DFT results

formula; case; method; remark; mean bulk-based ionization potential (IP) of the top and bottom surfaces [eV]
free-standing (101) slab of tetragonal (P42/nmc) Hf0.5Zr0.5O2 with 8 cation layers; hkl relative to a 3.6 Å × 3.6 Å × 5.2 Å cell, alternating Hf and Zr cation planes, each surface covered with 4 H2O per 45 Å² cell; r2SCAN+rVV10; "the same calculation in HSE06 missed its lab check; sensitive to the arrangement of H; the k-mesh can miss a band edge"; 5.80